Within DFT-PBEsol, NbS6Se2Sn3 (space group Cm) (remark: doubtful) is found to have an electronic DOS in a window of about ±0.4 eV centered on the Fermi energy of 0.279 states/eV per atom.
Within PBE+D3(BJ), Hf3NbS8 (space group P2/m) is found to have an electronic DOS in a window of about ±0.4 eV centered on the Fermi energy of 0.240 states/eV per atom.
hexagonal iron germanide (no spin) was studied in WC (remark: doubtful), where its electronic DOS in a window of about ±0.4 eV centered on the Fermi energy equals 1.519 states/eV per atom.
Within DFT-PBE, MnS2 (space group Fd-3m) (+1.5% uniaxial strain along [111], other dimensions held) is found to have an electronic DOS in a window of about ±0.4 eV centered on the Fermi energy of 0.336 states/eV per atom, a near-EF spin polarization of -13.47 % and a highest spin magnetic moment among all atomic sites of 2.800 μ_B. Experiment gives unstrained MnS2 (pyrite, Pa-3) an ordered moment of 5 μB (for Mn).
ordered W0.6Mo0.4Si2 (space group Fmmm) (+2.4% shear strain between [100] and [001]) was studied in optB88-vdW, where its electronic DOS in a window of about ±0.4 eV centered on the Fermi energy equals 0.119 states/eV per atom.
YCr5Fe7 (space group Imm2) (+2% biaxial strain in the (001) plane) was studied in DFT-PBEsol, where its electronic DOS in a window of about ±0.4 eV centered on the Fermi energy equals 1.174 states/eV per atom, its near-EF spin polarization equals -4.45 %, its highest spin magnetic moment among all atomic sites equals 1.772 μ_B, its energy relative to the unstrained structure equals 10.54 meV atom⁻¹ and its avg. in-plane stress (+ = tension) equals 6.904 GPa.
MoN2Ti (space group Cc) (+1.5% biaxial strain in the (100) plane) was studied in DFT-PBEsol, where its electronic DOS in a window of about ±0.4 eV centered on the Fermi energy equals 0.376 states/eV per atom, its energy relative to the unstrained structure equals 9.120 meV atom⁻¹ and its avg. in-plane stress (+ = tension) equals 10.37 GPa.
Within DFT-PBE, ordered K0.75Na0.25Ag2 (space group P3m1) is found to have an electronic DOS in a window of about ±0.4 eV centered on the Fermi energy of 0.285 states/eV per atom.
Co3Ni2Si10 (space group C2/m) (+1.5% uniaxial strain along [010]) was studied in SCAN, where its electronic DOS in a window of about ±0.4 eV centered on the Fermi energy equals 0.208 states/eV per atom.
B5N8Sb3 (space group P3m1) (on the lattice of Al3B5N8) was studied in DFT (LDA), where its electronic DOS in a window of about ±0.4 eV centered on the Fermi energy equals 0.138 states/eV per atom.
Within DFT-PBEsol, copper peroxide (CuO2) (space group Fd-3m) is found to have an electronic DOS in a window of about ±0.4 eV centered on the Fermi energy of 0.798 states/eV per atom, a near-EF spin polarization of 59.72 % and a highest spin magnetic moment among all atomic sites of 0.307 μ_B.
YFe3 (space group R-3m) was studied in DFT (LDA), where its electronic DOS in a window of about ±0.4 eV centered on the Fermi energy equals 1.143 states/eV per atom and its near-EF spin polarization equals -22.96 %.
Pt3Se8Zr (space group P2/m) (+0.8% biaxial strain in the (001) plane) was studied in PBE+D3(BJ), where its electronic DOS in a window of about ±0.4 eV centered on the Fermi energy equals 0.268 states/eV per atom, its energy relative to the unstrained structure equals 1.133 meV atom⁻¹ and its avg. in-plane stress (+ = tension) equals 1.023 GPa.
C7Mo2Si5 (space group R3m) (at 8 GPa) was studied in GFN1-xTB (tight binding), where its electronic DOS in a window of about ±0.4 eV centered on the Fermi energy equals 0.382 states/eV per atom.
Within DFT-PBE, AgFe3Ni2Pt6 (space group C2/m) (+1.2% biaxial strain in the (010) plane) is found to have an electronic DOS in a window of about ±0.4 eV centered on the Fermi energy of 0.924 states/eV per atom, a near-EF spin polarization of -51.60 %, a highest spin magnetic moment among all atomic sites of 3.227 μ_B, an energy relative to the unstrained structure of 4.300 meV atom⁻¹ and an avg. in-plane stress (+ = tension) of 4.090 GPa.
Se8SnWZr2 (space group Pm) (at 4 GPa) was studied in rev-vdW-DF2, where its electronic DOS in a window of about ±0.4 eV centered on the Fermi energy equals 0.338 states/eV per atom.
Within DFT-PBEsol, Hf3O8W (space group Pmmm) (+3% biaxial strain in the (001) plane, other dimensions held) (remark: doubtful: the average over energy may be far from the value at the Fermi level itself, and can even change the other way) is found to have an electronic DOS in a window of about ±0.4 eV centered on the Fermi energy of 0.416 states/eV per atom.
Al3C4Ta2 (space group P6_3/mmc) was studied in DFT-r2SCAN, where its electronic DOS in a window of about ±0.4 eV centered on the Fermi energy equals 0.125 states/eV per atom.
Within DFT-PBE, CoRuSi8Zr2 (space group P2/m) (at 2.5 GPa) is found to have an electronic DOS in a window of about ±0.4 eV centered on the Fermi energy of 0.353 states/eV per atom.
vanadium dioxide (VO2) (space group Pa-3) (at 8 GPa) was studied in DFT-PBE, where its electronic DOS in a window of about ±0.4 eV centered on the Fermi energy equals 0.660 states/eV per atom, its near-EF spin polarization equals 98.01 % and its highest spin magnetic moment among all atomic sites equals 1.125 μ_B.
Within DFT-PBE, Fe2SnSi (space group P-6m2) (at 9 GPa) is found to have an electronic DOS in a window of about ±0.4 eV centered on the Fermi energy of 0.888 states/eV per atom, a near-EF spin polarization of -59.17 % and a highest spin magnetic moment among all atomic sites of 1.122 μ_B.
AsCu6SbSe8 (space group Amm2) (-0.75% biaxial strain in the (001) plane) was studied in optB88-vdW, where its electronic DOS in a window of about ±0.4 eV centered on the Fermi energy equals 0.490 states/eV per atom, its energy relative to the unstrained structure equals 0.406 meV atom⁻¹ and its avg. in-plane stress (+ = tension) equals -0.418 GPa.
CuMg2 (space group P6_222) was studied in DFT (LDA), where its electronic DOS in a window of about ±0.4 eV centered on the Fermi energy equals 0.321 states/eV per atom.
Within DFT-PBEsol, HfNbO8Zr2 (space group P-4m2) (remark: doubtful) is found to have an electronic DOS in a window of about ±0.4 eV centered on the Fermi energy of 0.251 states/eV per atom.